DFT results

magnesium mercury zinc sulfide (Mg3HgZn2S6) (space group P1) (ordering with P1 symmetry, 50% of pairs unlike) was studied in r²SCAN (remark: doubtful: it includes the strain energy of another functional's geometry), where its energy measured from that of the Cm ordering with an unlike-pair fraction of 33% equals -0.987 meV per atom.